When interstitial zinc (Zn$_{i}$) in Mg$_{5}$ZnO$_{6}$ [#12] is calculated with r²SCAN with HSE06 band edges (remark: further charges may be stable), the number of unpaired electrons (q = +2) is 0.00, the number of unpaired electrons (q = +1) is 1 and the number of unpaired electrons (q = 0) is 0.00. When Cr$_{2}$XeF$_{10}$ (001) [#2] (F termination above CrF, F, F, Xe and F) is calculated with r²SCAN+U+rVV10, the local magnetic moment of the topmost Cr atoms is 1.53 μB. We ran r²SCAN on wurtz-kesterite Ag$_{2}$ZnSiS$_{4}$ (011) (a half-occupied layer of Ag termination above S, from the bulk band edges) and found that its electron affinity is 3.89 eV. We ran r²SCAN on Ga on Zr's site next to Ta on Zr's site in monoclinic ZrO2 [P21/c] and found that its pairing energy for (Ga$_{Zr}$–Ta$_{Zr}$) (q = 0) from Ga$_{Zr}$ (q = -1) + Ta$_{Zr}$ (q = +1) (> 0 is attractive) is 0.36 eV and its pairing energy for (Ga$_{Zr}$–Ta$_{Zr}$) (q = -1) from Ga$_{Zr}$ (q = -1) + Ta$_{Zr}$ (q = 0) (> 0 is attractive) is 0.15 eV. We ran HSE on a random alloy of La0.5Y0.5VO4 [I41/amd] and found that its calculated SOC-corrected band gap is 4.52 eV and its calculated bowing parameter b of the energy gap is 0.13 eV. We ran r²SCAN+U on a random alloy of V0.25In1.75O3 [R-3c] and found that its average magnitude of the local V spin moment (atomic spheres) is 1.54 μB. We ran r²SCAN with HSE06 band edges on a neodymium-on-rubidium antisite (Nd$_{Rb}$) in RbNdMo$_{2}$O$_{8}$ [#60] and found that its 0–0 transition energy for hole capture starting from charge state +1 is 4.28 eV, its reorganization energy for hole capture by the q = +1 defect is 0.57 eV, its average phonon energy for hole capture in charge state +1 is 76 meV, its lower bound on the HR factor for hole capture at charge +1 is 7.6, its classical energy barrier for hole capture by multiphonon emission at charge +1 is 6.00 eV and its PL peak position for radiative hole capture by the +1 charge state is 3.71 eV. When an indium atom occupying a hafnium lattice site (In$_{Hf}$) in ferroelectric orthorhombic HfO$_{2}$ is calculated with r²SCAN (remark: some electrons of In_Hf(-3) may be the host's own; the host may rearrange around In_Hf(-3)), the metastable (2-/3-) level relative to the valence band maximum is 4.49 eV. When interstitial oxygen (O$_{i}$) in triclinic WO$_{3}$ is calculated with HSE, the (2+/+) level relative to the valence band maximum is 1.59 eV, the (2+/+) level's depth below the conduction band minimum is 1.38 eV, the (+/0) level relative to the valence band maximum is 1.67 eV, the (+/0) level's depth below the conduction band minimum is 1.30 eV, the (0/2-) level relative to the valence band maximum is 2.60 eV and the (0/2-) level's depth below the conduction band minimum is 0.37 eV. We ran r²SCAN with HSE06 band edges on a nitrogen atom occupying an oxygen lattice site (N$_{O}$) in La$_{2}$SiO$_{5}$ [#15] (8f lattice site located at 0.12, 0.22, 0.31) and found that its (+/0) level relative to the valence band maximum is 1.29 eV, its (+/0) level's depth below the conduction band minimum is 4.99 eV, its (0/-) level relative to the valence band maximum is 2.21 eV and its (0/-) level's depth below the conduction band minimum is 4.07 eV. When a neutral missing tellurium atom (v$_{Te}$) in Mg$_{3}$CdTe$_{4}$ [#215] (μ_Te at the Te-rich limit) is calculated with r²SCAN+rVV10, the defect formation energy is 3.50 eV. When a missing silicon atom (v$_{Si}$) in BaCa$_{2}$MgSi$_{2}$O$_{8}$ [#147] (at the chemical potential limit most favorable to the defect) is calculated with r²SCAN with HSE06 band edges, the formation energy at the VBM for charge state -3 is 14.01 eV and the formation energy at the VBM for charge state -4 is 17.50 eV.